* Li4BeN2 (Pnnm, orthorhombic): PBE formation energy -0.5 eV/atom
* Mn2NiPtSb2 (P-4m2), double counting: fixed, kelvin: 600: PBEsol+DMFT at 600 K with a fixed double counting magnetic ions' share of the states at the poorer edge of the gap by DMFT, taken as 0 if there is no gap or a wide band sets it 0.0 %
* BaIrP (P213, cubic): r2SCAN bulk modulus 101 GPa
* BeMnAl2O6 (P-1, triclinic): r2SCAN+U, quasi-harmonic to first order mean linear thermal expansion at 300 K by r2SCAN+U 6.0 10⁻⁶/K, mean linear thermal expansion from 300 to 1000 K by r2SCAN+U 8.2 10⁻⁶/K, mean Grüneisen parameter at 300 K by r2SCAN+U 1.30, thermal pressure coefficient at 300 K by r2SCAN+U 3.94 MPa/K
* manganese telluride (P4/nmm, tetragonal): r2SCAN+rVV10 density 5.27 g/cm³, energy above competing phases -135 meV/atom, cohesive energy 3.55 eV/atom; vs measured: MnTe (P63/mmc): cohesive energy = 3.03 eV per atom (heats of formation); MnTe (hexagonal, P63/mmc): density = 6 g/cm³ (298 K)
* K2NiF4-type La2CoO4: r2SCAN+U calculated band gap 1.4 eV
* beryllium tungstate (I41/amd, tetragonal): PBE bulk modulus 258 GPa
* Li2ZnSiO4 (Pmn21): HSE06 net magnetic moment 0.0 μB/atom